Calculated properties

A (1 0 1)-oriented surface of tetragonal cadmium indium selenide (CdIn₂Se₄) (I-42m, #121) was studied in r2SCAN+rVV10, where its surface energy equals 0.61 J/m².

Within r²SCAN, trigonal Ni₁₅ZnSi₂₄(0001) (P3m1, #156) (spin polarisation off) is found to have a surface energy of 1.57 J/m².

Within r²SCAN, the (321) surface of CsCl-type LaTl (Pm-3m) is found to have a surface energy of 0.78 J/m².

The (112) surface of Ba2Si5N8 (Pmn21) was studied in r²SCAN (remark: may be polar), where its surface energy equals 1.91 J/m².

The (01-15) surface of Au31InS16 (R-3m) was studied in r²SCAN (remark: perhaps lowered by a distortion), where its surface energy equals 0.43 J/m².

The (101) surface of Zn2Si2Sb3P (C2) was studied in r²SCAN, where its surface energy equals 0.67 J/m².

A (0 0 1)-oriented surface of tetragonal erbium vanadate (ErVO₄) (I4₁/a, #88) was studied in r2SCAN+rVV10, where its surface energy equals 1.09 J/m².

The (112) surface of Hf4GaP (P4/mcc) was studied in r2SCAN+rVV10, where its surface energy equals 2.30 J/m².

The (113) surface of Cu2CdSiTe2Se2 (Fmm2) was studied in r2SCAN+rVV10, where its surface energy equals 0.52 J/m².

hexagonal ZrTi₃(30-31) (P6₃/mmc, #194) was studied in r²SCAN, where its surface energy equals 1.99 J/m².

orthorhombic Ta₄SiC₂(1 3 0) (Cmcm, #63) was studied in r²SCAN, where its surface energy equals 1.91 J/m².

Within r²SCAN, thiospinel CuRh₂S₄(1 0 0) is found to have a surface energy of 0.86 J/m².